Compound  Space group  Method  Computed bandgap energy [eV]
AgAuNi<sub>10</sub>  C2/m  PBEsol  0.00
CoRhSi<sub>4</sub>  P4/mmm  HSE06  0.00